| formula | case | functional | remark | result |
|---|---|---|---|---|
| CH$_{3}$F adsorbed on H-terminated Si(100)-(2×1) with one H per dimer atom | coverage 0.85 × 10¹⁴ cm⁻², molecular state | RPBE-D3//r²SCAN+rVV10 | not checked against measurements | adsorption energy (negative if bound) -0.15 eV |
| the aqueous oxidation of the Ge-Ge bond of GeH(OH)2-GeH3 (a cluster model of germanium) by H2O2 | 3 further explicit waters, etchant at 1 mol/L, multistep oxidation | ωB97M-V/C-PCM//B3LYP-D4 | this method missed its lab check; a lower path may exist; ωB97M-V's barriers for Ge and SiGe are far above those from measured etch rates | effective activation Gibbs energy at 25 °C (maximum rise above the lowest preceding minimum, reactants included) 130.5 kJ/mol; decadic logarithm of the Eyring–Polanyi rate per bond in s⁻¹ at 25 °C with etchant at 1 mol dm⁻³ -10.1 |
| amorphous InGaZnO4 of low density (5.53 g/cm³) | Ga atom (bonded to 4 O; 3.30 Å from the defect) at an O vacancy holding two H (charge 0; as two H on metals; the missing O was bonded to 1 In, 1 Ga and 1 Zn; nearest metals Zn at 2.6 Å, In at 2.6 Å, Ga at 2.7 Å, Zn at 2.9 Å and Zn at 3.2 Å) | r²SCAN | such values missed their lab check; a learned potential made the glass; the sign means little, as η is near 1 | ⁷¹Ga quadrupole coupling C_Q (eQV_zz/h) 15.3 MHz; asymmetry parameter η of the electric field gradient tensor 0.91 |
| gas-phase reaction Ta(NEtMe)5 → Ta(NEtMe)4 + NEtMe | - | a collision-limit estimate on ωB97M-V//PBE0-D3(BJ) | not checked against measurements | upper-limit estimate of log10(k$_{∞}$ / s⁻¹) at T = 200 °C -7.7; upper-limit estimate of log10(k$_{∞}$ / s⁻¹) at T = 300 °C -2.6; upper-limit estimate of log10(k$_{∞}$ / s⁻¹) at T = 400 °C 1.0 |